Computed values

We ran HSE06 on trigonal MgBe2As2 in P-3m1, #164 and found that its atomic volume is 15.8 Å³ per atom. When orthorhombic CsRbTe2 in Pmc2_1, #26 (ε_biax = -1% in the (001) plane) is calculated with HSE06 (remark: without LO-TO splitting), the maximum zone-center phonon frequency (no LO-TO splitting) is 178 cm⁻¹. When trigonal Rh3Zn2Sb in P-3m1, #164 is calculated with r²SCAN+D3(BJ)-ATM+SOC, the average DOS within approximately ±0.2 eV of the Fermi level is 0.519 states/eV per atom. When orthorhombic Cd3HgS2Se2 in Pmm2, #25 is calculated with HSE06, the cell length a is 4.262 Å, the lattice constant b is 8.518 Å, the lattice constant c is 6.019 Å, the density is 5.775 g/cm^3, the nearest-neighbor distance averaged over all atoms is 2.586 Å and the mean nearest-neighbour (NN) distance of cadmium for a coordination number of 4 is 2.605 Å. When YTeH in P63/mmc is calculated with PET-OMat-S (machine-learned potential), the atomic volume is 19.9 Å³ per atom. We ran r²SCAN+D3(BJ)-ATM on monoclinic CdZn2S3 in Cc, #9 and found that its relative permittivity ε_r (electronic contribution, averaged over directions) is 5.482 and its long-wavelength refractive index n_∞ averaged over polarisation directions is 2.341. When CoAu2In2 in P3m1 is calculated with PET-OMat-S (machine-learned potential), the lowest zone-center optical phonon frequency (negative if imaginary) is 64.10 cm⁻¹. We ran evGW0@PBEsol on rhombohedral LiSbTe2 in R-3m, #166 and found that its calculated minimum vertical band gap is 1.212 eV. When Rb4SSe in P4/mmm is calculated with vdW-DF-cx (remark: doubtful), the directionally averaged hole effective mass (harmonic mean) is 2.622 m_0. We ran HSE06 on Ca4Pd4ZnHg in C2/m and found that its atomic volume is 22.4 Å³ per atom. We ran r2SCAN on monoclinic Sr2IrCd in Cm, #8 (ε_biax = +1.5% in the (001) plane) (remark: without LO-TO splitting) and found that its maximum zone-center phonon frequency (no LO-TO splitting) is 165 cm⁻¹. We ran PBEsol+D3(BJ) on monoclinic Ag4Br2I5Cl in Cm, #8 (remark: doubtful: it includes the strain energy of another functional's geometry) and found that its enthalpy of mixing ΔH_mix from the Pm end members Ag2BrCl3 and Ag2BrI3 is -0.065 meV atom⁻¹. We ran LAK on rhombohedral Y2Ge in R-3m, #166 and found that its average DOS within approximately ±0.2 eV of the Fermi level is 0.659 states/eV per atom and its average Fermi velocity is 3.066 10⁵ m/s. When orthorhombic La2CuSbS5 in Ima2, #46 is calculated with r2SCAN, the formation energy is -1.56 eV atom⁻¹. We ran r2SCAN on gamma-Si3N4 in Fd-3m, #227 and found that its cell length a is 7.731 Å, its density is 4.033 g/cm^3, its nearest-neighbor distance averaged over all atoms is 1.803 Å, its shortest Si–neighbor distance in the first coordination shell is 1.773 Å and its maximum first-shell bond length around silicon is 1.877 Å. As measured, Si3N4 (Fd-3m) has a = 7.8 Å (γ, powder, X-ray diffraction) and a density of 4 g/cm³ (cubic spinel, X-ray density, X-ray diffraction). We ran HSE06 on Li3Ag3Sb2O8 in R3 and found that its calculated band-gap energy is 1.42 eV.